Computed values

We ran r²SCAN+D3(BJ) on NbTe₂Cl₂ (space group No. 12) and found that its cell volume per atom is 27.8 Å³/atom.
We ran LDA on PdMn₇ (space group No. 225) (remark: doubtful) and found that its cell volume per atom is 10.6 Å³/atom.
When Sc₂LiGa₃ (space group No. 156) is calculated with r²SCAN+SOC, the cell volume per atom is 17.8 Å³/atom.
We ran HSE on InBiO₄ (space group No. 65) and found that its cell volume per atom is 13.2 Å³/atom.
When Na2HgGeSe4 (space group I-42m) is calculated with GGA-PBEsol, the cell volume per atom is 23.8 Å³/atom.
We ran r²SCAN on Au₅InAl₄ (space group No. 123) and found that its cell volume per atom is 17.2 Å³/atom.
When BaAuSi₂P₃ (space group No. 11) is calculated with MACE-MPA-0 (machine-learned potential), the cell volume per atom is 24.0 Å³/atom.
We ran GGA-PBEsol on TaIr₂Cu (space group No. 123) and found that its cell volume per atom is 14.2 Å³/atom.